Calculated properties

Compound & Space group & Theory & Result \\
\hline
Ge4SSe3 & Pm & LDA & computed smallest valence-to-conduction band gap at the same k-point 0.906 eV \\
lithium strontium orthosilicate & P3121 & PBEsol & CBM effective mass 0.60 m_e \\